trigonal tellurium (space group P3121), oxygen in an interstitial position (O_i), each chemical potential set to the energy per atom of the pure element | HSE06 (remark: an unsure finite-size correction; a lower state may be missing; not checked against measurements) | formation energy with the Fermi level at midgap: -0.15 eV | q minimizing the formation energy E_f(q) at EF = Eg/2 above the VBM: 0.00 e | E_form at the VBM (q = 0): -0.15 eV
zinc-blende CdS (space group F-43m), interstitial Ti, with the pure elements as reservoirs | rev-vdW-DF2 with HSE06 band edges (remark: a lower state may be missing; an unsure finite-size correction; not checked against measurements) | formation energy with the Fermi level at midgap: -0.07 eV | q minimizing the formation energy E_f(q) at EF = Eg/2 above the VBM: 3 e
Pb2ZrTiO6 (space group R3m), S on O's site, on the 9b site with 1 Ti + 1 Zr neighbours at a mean 2.05 Å, with the pure elements as reservoirs | r²SCAN with HSE06 band edges (remark: not checked against measurements) | formation energy with the Fermi level at midgap: 3.47 eV | q minimizing the formation energy E_f(q) at EF = Eg/2 above the VBM: 0.00 e
wurtzite indium nitride, arsenic-for-nitrogen substitution (As_N), each chemical potential set to the energy per atom of the pure element | rev-vdW-DF2 with HSE06 band edges (remark: an unsure finite-size correction; not converged with the cell's size; not checked against measurements) | formation energy with the Fermi level at midgap: 1.22 eV | q minimizing the formation energy E_f(q) at EF = Eg/2 above the VBM: 1 e
ZnTe (space group F-43m), interstitial Mo, with the pure elements as reservoirs | r²SCAN+rVV10 with HSE06 band edges (remark: a lower state may be missing; not checked against measurements) | formation energy with the Fermi level at midgap: 3.94 eV | q minimizing the formation energy E_f(q) at EF = Eg/2 above the VBM: 1 e
zinc blende aluminum phosphide (space group F-43m), tin-for-phosphorus substitution (Sn_P), each chemical potential set to the energy per atom of the pure element | HSE06 (remark: not checked against measurements) | formation energy with the Fermi level at midgap: 3.55 eV | q minimizing the formation energy E_f(q) at EF = Eg/2 above the VBM: 0.00 e | E_form at the VBM (q = +2): 2.79 eV | E_form at the VBM (q = +1): 2.86 eV | E_form at the VBM (q = 0): 3.55 eV | E_form at the VBM (q = -1): 4.78 eV
germanium-I, substitutional aluminum impurity (Al_Ge), each chemical potential set to the energy per atom of the pure element | rev-vdW-DF2 with HSE06 band edges (remark: an unsure finite-size correction; not checked against measurements) | formation energy with the Fermi level at midgap: -0.04 eV | q minimizing the formation energy E_f(q) at EF = Eg/2 above the VBM: -1 e
alpha-Al2O3 (space group R-3c), Na on Al's site, with the pure elements as reservoirs | rev-vdW-DF2 with HSE06 band edges (remark: not checked against measurements) | formation energy with the Fermi level at midgap: 4.72 eV | q minimizing the formation energy E_f(q) at EF = Eg/2 above the VBM: -2 e
B3 aluminum arsenide, bismuth-for-arsenic substitution (Bi_As), each chemical potential set to the energy per atom of the pure element | HSE06 (remark: not checked against measurements) | formation energy with the Fermi level at midgap: 1.70 eV | q minimizing the formation energy E_f(q) at EF = Eg/2 above the VBM: 0.00 e | E_form at the VBM (q = 0): 1.70 eV
zinc-blende BP (space group F-43m), Si on P's site, with the pure elements as reservoirs | r²SCAN with HSE06 band edges (remark: not checked against measurements) | formation energy with the Fermi level at midgap: 1.47 eV | q minimizing the formation energy E_f(q) at EF = Eg/2 above the VBM: -1 e
tetragonal hafnium oxide, yttrium-for-hafnium substitution (Y_Hf), each chemical potential set to the energy per atom of the pure element | HSE06 (remark: a hybrid suits this metal reservoir poorly; not checked against measurements) | formation energy with the Fermi level at midgap: 0.32 eV | q minimizing the formation energy E_f(q) at EF = Eg/2 above the VBM: -1 e | E_form at the VBM (q = -1): 3.47 eV
Si2CN4 (silicon carbodiimide nitride) (space group Aea2), boron-for-nitrogen substitution (B_N), Wyckoff position 8b, coordinated by 1 C at an average distance of 1.21 Å, chemical potentials referenced to the elemental phases (Δμi = 0) | r²SCAN with HSE06 band edges (remark: not converged with the cell's size; not checked against measurements) | formation energy with the Fermi level at midgap: 3.85 eV | q minimizing the formation energy E_f(q) at EF = Eg/2 above the VBM: 1 e
α-tin monoxide (space group P4/nmm), cobalt in an interstitial position (Co_i), each chemical potential set to the energy per atom of the pure element | r²SCAN+rVV10 with HSE06 band edges (remark: an unsure finite-size correction; a lower state may be missing; not checked against measurements) | formation energy with the Fermi level at midgap: 2.18 eV | q minimizing the formation energy E_f(q) at EF = Eg/2 above the VBM: 1 e
ordered inverse spinel zinc orthostannate (space group P4122), germanium-for-zinc substitution (Ge_Zn), Wyckoff 4a site with 6 O neighbours, mean distance 2.13 Å, chemical potentials set to the elemental phases | HSE06 (remark: a lower state may be missing; not checked against measurements) | formation energy with the Fermi level at midgap: -1.50 eV | q minimizing the formation energy E_f(q) at EF = Eg/2 above the VBM: 2 e | E_form at the VBM (q = +2): -4.83 eV
zinc blende Ge0.5Si0.5, copper in an interstitial position (Cu_i), each chemical potential set to the energy per atom of the pure element | r²SCAN with HSE06 band edges (remark: a lower state may be missing; not checked against measurements) | formation energy with the Fermi level at midgap: 1.76 eV | q minimizing the formation energy E_f(q) at EF = Eg/2 above the VBM: 1 e
InAl7N8 (space group Cm), Zr on Al's site, an ordered alloy, on the 4b site with 4 N neighbours at a mean 1.90 Å, with the pure elements as reservoirs | rev-vdW-DF2 with HSE06 band edges (remark: not checked against measurements) | formation energy with the Fermi level at midgap: 0.41 eV | q minimizing the formation energy E_f(q) at EF = Eg/2 above the VBM: 1 e
cubic zinc sulfide, arsenic-for-sulfur substitution (As_S), each chemical potential set to the energy per atom of the pure element | HSE06 (remark: not checked against measurements) | formation energy with the Fermi level at midgap: 2.45 eV | q minimizing the formation energy E_f(q) at EF = Eg/2 above the VBM: -1 e | E_form at the VBM (q = +2): 2.49 eV | E_form at the VBM (q = +1): 2.56 eV | E_form at the VBM (q = 0): 3.04 eV | E_form at the VBM (q = -1): 4.14 eV
B-tantalum pentoxide (space group C2/c), silicon in an interstitial position (Si_i), each chemical potential set to the energy per atom of the pure element | HSE06 (remark: a lower state may be missing; not checked against measurements) | formation energy with the Fermi level at midgap: -4.83 eV | q minimizing the formation energy E_f(q) at EF = Eg/2 above the VBM: 4 e | E_form at the VBM (q = +4): -14.35 eV | E_form at the VBM (q = +3): -10.37 eV
alpha-GeTe (space group R3m), Pb on Ge's site, with the pure elements as reservoirs | r²SCAN+rVV10 with HSE06 band edges (remark: not checked against measurements) | formation energy with the Fermi level at midgap: -0.55 eV | q minimizing the formation energy E_f(q) at EF = Eg/2 above the VBM: 0.00 e
bixbyite dysprosium oxide, magnesium-for-dysprosium substitution (Mg_Dy), Wyckoff 8a site with 6 O neighbours, mean distance 2.28 Å, chemical potentials set to the elemental phases | r²SCAN with HSE06 band edges (remark: the guest's 4f shell is frozen; not checked against measurements) | formation energy with the Fermi level at midgap: 3.71 eV | q minimizing the formation energy E_f(q) at EF = Eg/2 above the VBM: -1 e
quartz (silica) (space group P3221), fluorine-for-oxygen substitution (F_O), each chemical potential set to the energy per atom of the pure element | HSE06 (remark: not checked against measurements) | formation energy with the Fermi level at midgap: 1.29 eV | q minimizing the formation energy E_f(q) at EF = Eg/2 above the VBM: 1 e | E_form at the VBM (q = +1): -2.62 eV | E_form at the VBM (q = -1): 7.83 eV
ordered Hf0.5Zr0.5O2 (space group P21), magnesium in an interstitial position (Mg_i), ordered alloy, chemical potentials referenced to the elemental phases | HSE06 (remark: a lower state may be missing; not checked against measurements) | formation energy with the Fermi level at midgap: 0.42 eV | q minimizing the formation energy E_f(q) at EF = Eg/2 above the VBM: 2 e | E_form at the VBM (q = +2): -5.32 eV | E_form at the VBM (q = +1): -0.52 eV | E_form at the VBM (q = 0): 4.47 eV
hafnon (hafnium silicate), sodium in an interstitial position (Na_i), each chemical potential set to the energy per atom of the pure element | rev-vdW-DF2 with HSE06 band edges (remark: a lower state may be missing; not checked against measurements) | formation energy with the Fermi level at midgap: 1.70 eV | q minimizing the formation energy E_f(q) at EF = Eg/2 above the VBM: 1 e
MgO (space group Fm-3m), Re on Mg's site, with the pure elements as reservoirs | rev-vdW-DF2 with HSE06 band edges (remark: not checked against measurements) | formation energy with the Fermi level at midgap: 6.24 eV | q minimizing the formation energy E_f(q) at EF = Eg/2 above the VBM: 2 e